Computed values

At the r2SCAN level, SnCuCaO4 in I4mm, tetragonal (remark: doubtful) shows a density of states within about 0.2 eV of the Fermi level of 0.098 states/eV per atom.
At the TPSS level, LaCa7 in P-6m2, hexagonal (-3% isotropic strain within the (0001) plane) shows a density of states within about 0.2 eV of the Fermi level of 1.447 states/eV per atom.